transition-state theory on optB88-vdW//r2SCAN+rVV10 (no better than guessing on published processes) run on bare Cu(111) versus methylated amorphous SiO2 (SiOCH model) with 2.8 Si-CH3 per nm² and 1.4 OH per nm², initial uptake of bis(ethylcyclopentadienyl)ruthenium after the inhibitor (dimethylamino)trimethylsilane (100 Pa; a full layer wherever it stays), precursor gas at 10 Pa (remark: r2SCAN+rVV10 missed its lab check on sticking probabilities; first steps on ideal surfaces, not a film's selectivity; one patch of a glass that a learned potential made; the limits are for a further step that takes 1 s or no time; the slab may have a lower form; this approach missed its lab check on selectivity; uptake on Cu(111) may be too high) finished: minimum log10 ratio of the uptake rate on Cu(111) to that on SiOCH at 150 °C = 19.4, minimum log10 ratio of the uptake rate on Cu(111) to that on SiOCH at 250 °C = 14.8, minimum log10 ratio of the uptake rate on Cu(111) to that on SiOCH at 350 °C = 11.8, orders of magnitude by which uptake on Cu(111) is faster than on SiOCH at 150 °C, upper limit = 24.5, orders of magnitude by which uptake on Cu(111) is faster than on SiOCH at 250 °C, upper limit = 18.1, orders of magnitude by which uptake on Cu(111) is faster than on SiOCH at 350 °C, upper limit = 14.6